According to r2SCAN meta-GGA, Ge5Si11 in Cm has a gap slope with pressure of -18.4 meV/GPa, a calculated gap slope with log volume of 1.64 eV, a calculated least direct gap slope with log volume of 1.51 eV and a hydrostatic bulk modulus of 89.2 GPa. At the r2SCAN+U level, trigonal Mn11Ta4O21 (manganese tantalum oxide) in P-3c1 shows a gap slope with pressure of -27.5 meV/GPa, a calculated gap slope with log volume of 4.23 eV, a log moment slope with log volume of 0.11 and a hydrostatic bulk modulus of 154 GPa. At the r2SCAN meta-GGA level, tetragonal Ca11(CN2)2N6 in P42/mnm shows a gap slope with pressure of 11.0 meV/GPa, a calculated gap slope with log volume of -0.83 eV, a calculated least direct gap slope with log volume of -0.83 eV and a hydrostatic bulk modulus of 75.5 GPa. At the r2SCAN meta-GGA level, HfZrCo2Sb2 in Pm shows a gap slope with pressure of 5.0 meV/GPa, a calculated gap slope with log volume of -0.74 eV, a calculated least direct gap slope with log volume of -0.88 eV and a hydrostatic bulk modulus of 149 GPa. At the r2SCAN+rVV10 level, orthorhombic Sr2SnSeS3 in Ama2 shows a gap slope with pressure of 26.8 meV/GPa, a calculated gap slope with log volume of -0.89 eV, a calculated least direct gap slope with log volume of -1.02 eV and a hydrostatic bulk modulus of 33.0 GPa. At the r2SCAN+rVV10 level, monoclinic C2H4LiO5P in P21/c shows a gap slope with pressure of -41.5 meV/GPa, a calculated gap slope with log volume of 1.13 eV, a calculated least direct gap slope with log volume of 0.90 eV and a hydrostatic bulk modulus of 27.2 GPa. At the r2SCAN+rVV10 level, Mg2CdZn2Se5 in Imm2 shows a gap slope with pressure of 56.0 meV/GPa, a calculated gap slope with log volume of -3.22 eV, a calculated least direct gap slope with log volume of -3.28 eV and a hydrostatic bulk modulus of 57.5 GPa. According to r2SCAN+rVV10, triclinic C6H18Cl2N2O2 in P-1 has a gap slope with pressure of 219 meV/GPa, a calculated gap slope with log volume of -3.66 eV, a calculated least direct gap slope with log volume of -3.67 eV and a hydrostatic bulk modulus of 16.7 GPa. At the r2SCAN+rVV10 level, Cs2CuP in Cmcm shows a gap slope with pressure of -73.9 meV/GPa, a calculated gap slope with log volume of 1.66 eV, a calculated least direct gap slope with log volume of 1.32 eV and a hydrostatic bulk modulus of 22.5 GPa. At the r2SCAN meta-GGA level, monoclinic CaLaO2(O2) in Cm shows a gap slope with pressure of -59.4 meV/GPa, a calculated gap slope with log volume of 3.57 eV, a calculated least direct gap slope with log volume of 4.56 eV, a log moment slope with log volume of 0.06 and a hydrostatic bulk modulus of 60.2 GPa. According to r2SCAN meta-GGA, rhombohedral LaCuO3 has a gap slope with pressure of -3.3 meV/GPa, a calculated gap slope with log volume of 0.58 eV, a calculated least direct gap slope with log volume of -0.86 eV, a log moment slope with log volume of 0.62 and a hydrostatic bulk modulus of 175 GPa. At the r2SCAN+rVV10 level, triclinic Bi2ZnF12 (bismuth zinc fluoride) in P-1 shows a gap slope with pressure of -57.7 meV/GPa, a calculated gap slope with log volume of 1.63 eV, a calculated least direct gap slope with log volume of 1.62 eV and a hydrostatic bulk modulus of 28.2 GPa. At the r2SCAN meta-GGA level, tetragonal HfTiON2 in I4mm shows a gap slope with pressure of 3.3 meV/GPa, a calculated gap slope with log volume of -0.57 eV, a calculated least direct gap slope with log volume of -0.71 eV and a hydrostatic bulk modulus of 170 GPa. At the r2SCAN meta-GGA level, hexagonal La5Si3O13 in P63/m shows a gap slope with pressure of -0.4 meV/GPa, a calculated gap slope with log volume of 0.05 eV, a calculated least direct gap slope with log volume of -0.27 eV and a hydrostatic bulk modulus of 126 GPa. According to r2SCAN meta-GGA, monoclinic Y2GeRuO8 in C2 has a gap slope with pressure of -1.5 meV/GPa, a calculated gap slope with log volume of 0.24 eV, a calculated least direct gap slope with log volume of 0.26 eV, a log moment slope with log volume of 0.11 and a hydrostatic bulk modulus of 160 GPa. At the r2SCAN meta-GGA level, rhombohedral SrSiF6 in R-3m shows a gap slope with pressure of 96.5 meV/GPa, a calculated gap slope with log volume of -6.82 eV, a calculated least direct gap slope with log volume of -6.82 eV and a hydrostatic bulk modulus of 70.6 GPa. At the r2SCAN meta-GGA level, DyAlO3 in Pnma (remark: 4f levels left out) shows a gap slope with pressure of 5.6 meV/GPa, a calculated gap slope with log volume of -1.19 eV, a calculated least direct gap slope with log volume of -0.90 eV and a hydrostatic bulk modulus of 212 GPa. According to r2SCAN+U, rhombohedral CoHfF6 (cobalt hafnium fluoride) in R-3 has a gap slope with pressure of 10.2 meV/GPa, a calculated gap slope with log volume of -0.09 eV, a calculated least direct gap slope with log volume of 0.23 eV, a log moment slope with log volume of 0.00 and a hydrostatic bulk modulus of 8.6 GPa. At the r2SCAN meta-GGA level, tetragonal Sr2RhTaO6 (strontium rhodium tantalum oxide) in I4/m shows a gap slope with pressure of 15.3 meV/GPa, a calculated gap slope with log volume of -2.82 eV, a calculated least direct gap slope with log volume of -2.87 eV and a hydrostatic bulk modulus of 185 GPa. At the r2SCAN meta-GGA level, tetragonal ordered AlAs0.5P0.5 in P-4m2 shows a gap slope with pressure of -22.8 meV/GPa, a calculated gap slope with log volume of 1.89 eV, a calculated least direct gap slope with log volume of 1.58 eV and a hydrostatic bulk modulus of 83.0 GPa. According to r2SCAN meta-GGA, triclinic Cs2CdCr4O14·2H2O in P-1 has a gap slope with pressure of -32.5 meV/GPa, a calculated gap slope with log volume of 0.72 eV, a calculated least direct gap slope with log volume of 0.80 eV and a hydrostatic bulk modulus of 22.1 GPa. According to r2SCAN+U+rVV10, CoC2O4·2H2O in C2/c has a gap slope with pressure of -78.0 meV/GPa, a calculated gap slope with log volume of 1.68 eV, a calculated least direct gap slope with log volume of 1.63 eV, a log moment slope with log volume of 0.00 and a hydrostatic bulk modulus of 21.6 GPa. According to r2SCAN meta-GGA, rhombohedral Sr3CdIrO6 (strontium cadmium iridium oxide) in R-3c has a gap slope with pressure of -7.4 meV/GPa, a calculated gap slope with log volume of 0.84 eV, a calculated least direct gap slope with log volume of 0.76 eV, a log moment slope with log volume of 0.08 and a hydrostatic bulk modulus of 115 GPa. At the r2SCAN meta-GGA level, PbFCl-type NdOCl (remark: 4f levels left out) shows a gap slope with pressure of -50.1 meV/GPa, a calculated gap slope with log volume of 4.13 eV, a calculated least direct gap slope with log volume of 3.96 eV and a hydrostatic bulk modulus of 82.5 GPa.